First-principles data

According to r2SCAN+rVV10, an unsupported 8-cation-layer (101) slab cleaved from ferroelectric o-Hf<sub>0.5</sub>Zr<sub>0.5</sub>O<sub>2</sub> (Pca21) (spontaneous polarization along c, Hf/Zr/Hf/Zr plane sequence, top and bottom surfaces each with 5 H<sub>2</sub>O added per 37 Å²) (remark: not checked against measurements; includes the effect of the field from its faces' net charge) has an excess energy per surface area (mean of both faces, relative to the crystal and free H2O at 0 K) of -0.672 J/m² and an energy relative to the bulk monoclinic (P21/c) phase and free H2O at 0 K of -154.2 meV per cation.

According to PBEsol on r2SCAN+rVV10 geometries, an unsupported 5-cation-layer (111) slab cleaved from ferroelectric o-HfO<sub>2</sub> (Pca21) (polar axis ∥ c, uncapped, with in-plane lattice relaxation, areas quoted as cut) (remark: not checked against measurements; includes the effect of the field from its faces' net charge) has an excess energy per surface area (mean of both faces, relative to the crystal) of 1.390 J/m² and an energy relative to the bulk monoclinic (P21/c) phase of 449.7 meV per cation.

According to HSE06 on r2SCAN+rVV10 geometries, a free-standing (001) film of 6 cation layers cut from polar orthorhombic (Pca21) ZrO2 (polar axis c, with 1 × (O replaced by 2 F) on each face per 27 Å² cell, faces named by its polarization as cut) (remark: not checked against measurements; the film left that phase as it relaxed, and what it became depends on the search) has an excess energy per surface area (mean of both faces, relative to the crystal and free HF and H2O at 0 K) of -0.304 J/m², an energy relative to the bulk monoclinic (P21/c) phase and free HF and H2O at 0 K of -21.7 meV per cation and a vacuum level at the polarization's positive face minus that at its negative face of 0.00 eV.